Calculated properties

With optB88-vdW//rev-vdW-DF2, we obtain for the reaction N2H4* + F* → NH2NH* + HF* on Ir(211) precovered with 12.8 F per nm² (in-plane cell area 1.09 nm²) (remark: the same calculation in rev-vdW-DF2 missed its lab check on clean surfaces' barriers; the layer rearranges into a higher form than its reference, and a lower one may exist; it binds differently on the clean surface) an energy of the transition state less that on the clean surface, both relative to the gas of 0.22 eV. With LAK on r²SCAN geometries, we obtain for an In atom (neighbours O at 2.03, 2.12, 2.27, 2.34 and 2.53 Å; H at 1.80 Å; nearest metal Ga at 3.08 Å; 1.8 Å from the defect) at an O vacancy with one H 3.5 Å away (charge -1; as H on metal; the missing O was bonded to 2 In and 1 Zn; the metals nearest to the vacant site are In at 1.6 Å, Zn at 1.7 Å, Zn at 1.8 Å, In at 3.6 Å and Zn at 4.0 Å) in amorphous InGaZnO_x (In/Ga/Zn molar ratio 2/1/2) (remark: such values missed their lab check, which had only other elements; a learned potential made the glass; metals trap two of the electrons, and in HSE06 such forms are almost never as stable as charge +1) a quadrupole coupling C_Q of ¹¹⁵In of -367 MHz and a field-gradient asymmetry η of 0.29. Calculations on a Zn atom (bonded to 4 O; 3.75 Å from the defect) at an O vacancy (charge +2; the missing O was bonded to 4 Zn; nearest metals Zn at 1.9 Å, Zn at 1.9 Å, Zn at 2.1 Å, Zn at 2.3 Å and Zn at 3.4 Å) in indium zinc oxide (amorphous, 1 In per 5 Zn) with HSE06 on r²SCAN geometries (remark: such values missed their lab check; a learned potential made the glass; includes a lasting rearrangement of the glass) yield a quadrupole coupling C_Q of ⁶⁷Zn of 11.2 MHz. With r²SCAN+rVV10, we obtain for a surface Cl atom (bonded to Hf of the adsorbate; accepting an H bond from O; level with the adsorbate-free surface's top heavy atom) beside the adsorbed product of the step O-H* + Hf(NEtMe)4 → O-Hf(NEtMe)3* + HNEtMe on α-Al2O3(0001) chlorinated to 5.1 terminal Cl and 5.1 bridging OH per nm² (θ = 0.73 nm⁻²) (remark: the product may have lower forms) a bond length Cl-Hf (to the adsorbate) of 2.48 Å and a hydrogen-bond length from H to its acceptor (accepted from O) of 2.21 Å. Calculations on the Be_i-Mn_Ga complex in hexagonal GaN (charge +1, spin 5/2, about Cs symmetry, nucleus: Ga with 4 N at 1.91 to 1.97 Å, 3.21 Å from the atom with the most spin) with hybrid DFT (HSE06) yield a quadrupole coupling eQVzz/h of ⁶⁹Ga of 7.88 MHz, a field-gradient asymmetry η of 0.84, a net spin on the atom (in its Voronoi cell) of 0.009 electrons, a net s spin on the atom (in its PAW sphere) of 0.003 electrons, a net p spin on the atom (in its PAW sphere) of 0.004 electrons and a net d spin on the atom (in its PAW sphere) of 0.003 electrons. With hybrid DFT (HSE06), we obtain for O_i in monoclinic ZrO2 (P2_1/c) (spin magnetic moments of 1 and 0 μB in charge states -1 and -2, respectively) (remark: one charge is never the lowest (negative U); the host also self-traps holes; such barriers missed their lab check, and real ones can be far lower) a Marcus capture barrier (hole capture at charge -2) of 0.02 eV. With HSE06 on r²SCAN geometries, we obtain for a Ga atom (bonded to 4 O at 1.82 to 1.91 Å) in amorphous InGaZnO_x (In/Ga/Zn molar ratio 1/2/1) (quenched, defect-free, sample ID 5) (remark: such values missed their lab check; a learned potential made the glass) a quadrupole coupling C_Q of ⁷¹Ga of 12.3 MHz. Calculations on the etch step (*Ge)2(*GeF)GeF + Cl2(g) → (*Ge)2GeClF + *GeClF (Cl2 breaking the Ge-Ge dimer bond) on Ge(100)-(2×1), with one F on each dimer atom (1.28 nm² cell) with rev-vdW-DF2//r²SCAN+rVV10 (remark: not checked against measurements) yield an adsorption energy before reaction (negative if bound) of -0.24 eV and a reaction energy (from the separated reactants to the product) of -3.16 eV. With ωB97M-V/SMD//B3LYP-D4, we obtain for the aqueous cleavage of the Ge-O bond of Ge(GeH3)(OH)2-OGeH3 (a cluster model of germanium's native oxide) by HF with H3O⁺ (3 more waters included explicitly, 1 mol dm⁻³ etchant with its components already associated, proceeds associatively) (remark: this method missed its lab check) a Gibbs energy of the product complex relative to the separated reactants (25 °C) of -2.4 kJ/mol. Calculations on CH3CH(C)NCHCNC(CH)CH2* dissociation into CH3CH(C)NCHCNCCH2* and CH* on Ni(111) with rev-vdW-DF2 (remark: not checked against measurements) yield a reaction energy (each species adsorbed separately) of 0.21 eV. Calculations on the aqueous cleavage of the Sn-O bond of Sn(OH)3-OGa(OH)2(H2O) (a cluster model of an oxide of In, Ga, Zn or Sn, such as IGZO or ITO) by HF with H3O⁺ (3 additional explicit water molecules, 1 M preassociated etchant, incoming ligand binds to the metal first) with ωB97M-V/SMD//B3LYP-D4 (remark: this method missed its lab check; the metal has fewer neighbors than in many solids, so may react far more easily than its film; the metal may hold too few waters; ωB97M-V's barriers on metals are below measured ones; forms with a further bridge, which can be much lower, were left out) yield a gas-phase electronic part of the Gibbs energy barrier at 25 °C of 3.8 kJ/mol, a continuum solvation part of the Gibbs energy barrier at 25 °C of 55.4 kJ/mol, a zero-point part of the Gibbs energy barrier at 25 °C of -0.1 kJ/mol, a thermal enthalpy part of the Gibbs energy barrier at 25 °C of -0.8 kJ/mol and an entropic (-TΔS) part of the Gibbs energy barrier at 25 °C of 0.2 kJ/mol. Calculations on a freestanding 2.95-nm-thick (110)-oriented thin film of tungsten silicide WSi2 (I4/mmm) (13-atomic-layer-thick film) with PBEsol + non-self-consistent spin-orbit coupling on rescaled r²SCAN geometries yield a density of states at the Fermi level of 0.257 states/(eV atom). With DFT (PBEsol), we obtain for interstitial Cr (Cr_i) diffusion in bixbyite In2O3 (path: the lowest for long-range travel, charge +3) (remark: depends on the cell's size; a rival form or path lies close; the supercell may bias an open shell's anisotropy; not checked against measurements) a lowest principal value of the saddle's elastic dipole less the ground state's orientation average (positive if it expands the crystal) of -8.0 eV, a middle principal value of the saddle's elastic dipole less the ground state's orientation average (positive if it expands the crystal) of 11.3 eV and a highest principal value of the saddle's elastic dipole less the ground state's orientation average (positive if it expands the crystal) of 15.9 eV. Calculations on GaP (P63mc) (wurtzite structure, in tension along [0001], other stresses relaxed) with RPBE (remark: the same calculation in r2SCAN missed its lab check) yield an ideal tensile strength (first peak of the true stress) of 12.5 GPa. Calculations on a C atom (bonded to H and 2 C, and to 2 Co of the surface; one of 2 alike) of intact adsorbed (benzene)(1,3-cyclohexadiene)ruthenium on clean Co(0001) (θ = 1.19 nm⁻²) with r²SCAN+rVV10 (remark: partly dissociated, with a bond stretched by over 18%) yield a bond length C-H of 1.15 Å, a shortest bond length C-C of 1.46 Å, a longest bond length C-C of 1.50 Å, a shortest bond length C-Co (to the surface) of 2.03 Å, a longest bond length C-Co (to the surface) of 2.15 Å and a height above the adsorbate-free surface's top heavy atom of 1.8 Å. With r²SCAN on HSE06 geometries, we obtain for Mn_Hf in ordered Hf0.5Zr0.5O2 (Pc) (polar orthorhombic phase, Hf and Zr in alternate (001) planes, charge -2, spin 5/2, about C1 symmetry, nucleus: O with 1 Zr at 2.04 Å, 1 Hf at 2.06 Å and 1 Mn at 2.09 Å, 2.09 Å from the atom with the most spin) (remark: in a test radical the isotropic part was over 25% off the all-electron value) an isotropic ¹⁷O hyperfine coupling a of -7.65 MHz and an axial ¹⁷O hyperfine coupling b (A∥ = a + 2b) of -0.91 MHz. Calculations on the band of the antisymmetric C-H stretch of CH2 bonded to C and Ga (mixed with the antisymmetric C-H stretch of CH3 bonded to C; one mode per cell) at the reacting site after the step O-H* + GaEt3 → O-GaEt2* + C2H6 on hydroxylated monoclinic HfO2(-111) with terminal and bridging OH densities of 2.3 and 2.3 nm⁻² respectively (in-plane cell area of 1.3 nm²) with rev-vdW-DF2 (remark: not checked against measurements; the product may have lower forms) yield an infrared intensity (per cell, field normal to the surface) of 3.8 km/mol. Calculations on an antiparallel bilayer of CdI2-type ZnCl2 on PtS2 sliding from AbC AcB to AbC BaC stacking (stacking sequence read from the bottom up, capital letters denote anions, lattice-matched by strain) with r²SCAN+rVV10 (remark: not checked against measurements) yield a lattice constant of 3.527 Å, a biaxial strain of the PtS2 layer of -0.01 %, a biaxial strain of the CdI2-type ZnCl2 layer of 0.02 %, a change in the electrostatic potential step (vacuum above minus below) of -59.4 mV, a switchable 2D polarization (half the magnitude of the change in the vertical dipole per area) of 0.263 pC/m and an interlayer binding energy (in AbC BaC stacking) of 14.69 meV/Å². With optB88-vdW//rev-vdW-DF2, we obtain for the reaction Ru(acac)2(CO)2* → Ru(acac)(CO)2* + acac* on Al-terminated RuAl(100) (acac: acetylacetonate) (remark: this method puts whole depositions too far uphill) a reaction energy (each species adsorbed separately) of -1.50 eV. Calculations on MgZnO2 (Pmc2₁) with 3.12% Ga on the Mg site, 6.6×10²⁰ Ga atoms/cm³ (atomically ordered alloy, neutral dopants on a regular lattice, r2SCAN cell of the dopant-free crystal, SOC off) with LAK on r²SCAN geometries (remark: not checked against measurements) yield a Fermi level above the conduction band edge of 0.729 eV. Calculations on the intermediate in the aqueous cleavage of the Al-N bond of Al(OH)2(H2O)-NHAl(OH)2(H2O) (a cluster model of AlN) by H2O2 (keeping its O-O bond) (3 further explicit waters, etchant at 1 mol/L, a path on which the metal first binds the new group; at this point: with the bond whole and a new group other than water on the metal) with ωB97M-V/SMD//B3LYP-D4 yield a Al-N Wiberg bond order (bond to the leaving group) of 0.45, an intrinsic atomic orbital charge on the central Al of 1.48 e and an intrinsic atomic orbital charge on the leaving N of -1.05 e. Calculations on the reaction AlCl* + H* → Al* + HCl* on Al/Cu-terminated θ-CuAl2(101) with rev-vdW-DF2 yield a Al-Cl distance in the transition state (breaking bond) of 2.66 Å, a Cl-H distance in the transition state (forming bond) of 1.51 Å, a magnitude of the transition state's imaginary frequency (rigid slab) of 446 cm-1, a net Bader charge on the adsorbate in the transition state of 0.14 e and a zero-point correction to the forward barrier of -0.10 eV. Calculations on gaseous Mo(C2H4)(CO)5 (name: pentacarbonyl(ethylene)molybdenum) with binary-encounter-Bethe (BEB) theory on G0W0 levels//ωB97X-D3(BJ) (remark: not checked against measurements) yield a total electron-impact ionization cross section at 8 eV of 0.0362 Å², a total electron-impact ionization cross section at 10 eV of 1.05 Å², a total electron-impact ionization cross section at 12 eV of 2.16 Å², a total electron-impact ionization cross section at 15 eV of 3.97 Å², a total electron-impact ionization cross section at 20 eV of 9.03 Å² and a total electron-impact ionization cross section at 30 eV of 17.3 Å². Calculations on an O atom (bonded to 3 Ga at 1.83 to 1.87 Å) in indium gallium oxide (amorphous, 1 In per 5 Ga) (quenched, defect-free, sample ID 8) with HSE06 on r²SCAN geometries (remark: such values missed their lab check; a learned potential made the glass) yield a quadrupole coupling C_Q of ¹⁷O of 5.74 MHz.